[rev-vdW-DF2] tetragonal Ta3Mo2Rh (P4/mmm): ΔHf = -0.29 eV per atom
[r2SCAN+D3(BJ)] tetragonal MgScGa6 (P4/mmm): ΔHf = -0.28 eV per atom